| formula | symmetry | system | theory | κ_L along a [W/m·K] | κ_L,b [W/m·K] | lattice thermal conductivity along the c axis [W/m·K] |
|---|---|---|---|---|---|---|
| Fe3Al2Si3 | P-1 | at 600 K | r2SCAN meta-GGA | 5.3 | 5.9 | 5.3 |